DFT results

When a bilayer of MoSiGeN4 (N-Ge-N-Mo-N-Si-N from the bottom) on MoSi2N4 midway between AbBcBbA BaAcAaB and AbBcBbA CbBaBbC stacking (registry given bottom first, anions in caps, strained to a shared lattice constant a) is calculated with r2SCAN+rVV10 (remark: not checked against measurements), the relative stacking energy, referenced to AbBcBbA BaAcAaB is 33.50 meV per unit cell, the spacing of the atomic planes bounding the van der Waals gap is 3.018 Å and the ΔV (top vacuum − bottom vacuum) is 583.7 mV. When a bilayer of WSiGeN4 (N-Si-N-W-N-Ge-N from the bottom) on WSi2N4 midway between AbBcBbA BaAcAaB and AbBcBbA CbBaBbC stacking (registry given bottom first, anions in caps, strained to a shared lattice constant a) is calculated with r2SCAN+rVV10 (remark: not checked against measurements), the relative stacking energy, referenced to AbBcBbA BaAcAaB is 37.26 meV per unit cell, the spacing of the atomic planes bounding the van der Waals gap is 3.096 Å and the ΔV (top vacuum − bottom vacuum) is -553.6 mV.